* LiCu<sub>2</sub>BP<sub>2</sub>O<sub>10</sub>H<sub>2</sub> (C2/c): HSE06 magnitude of the largest Cu magnetic moment within atomic spheres 0.79 μ_B
* FeLiKCl<sub>5</sub> (C2/c): HSE06 magnitude of the largest Fe magnetic moment within atomic spheres 3.94 μ_B, magnitude of the largest Cl magnetic moment within atomic spheres 0.14 μ_B
* CuCs<sub>2</sub>BrCl<sub>3</sub> (I4mm): HSE06 magnitude of the largest Cu magnetic moment within atomic spheres 0.69 μ_B
* OsSr<sub>3</sub>N<sub>3</sub> (P6<sub>3</sub>/m): HSE06 magnitude of the largest Os magnetic moment within atomic spheres 0.61 μ_B, magnitude of the largest N magnetic moment within atomic spheres 0.17 μ_B
* BaCrCl4 (C2/m): HSE06 magnitude of the largest Cr magnetic moment within atomic spheres 3.44 μ_B
* BiNaRbF<sub>6</sub> (P-31c): HSE06 magnitude of the largest Bi magnetic moment within atomic spheres 0.15 μ_B, magnitude of the largest F magnetic moment within atomic spheres 0.12 μ_B
* BaVOF4 (Pca21): HSE06 magnitude of the largest V magnetic moment within atomic spheres 0.76 μ_B
* K2Co3ScF12 (C2/m): HSE06 magnitude of the largest Co magnetic moment within atomic spheres 3.19 μ_B